DFT results

When orthorhombic cesium lead tribromide(001) [#62] (terminated by half a plane of Br over Pb, from the bulk band edges) is calculated with HSE06, the electron affinity (EA) is 3.2 eV.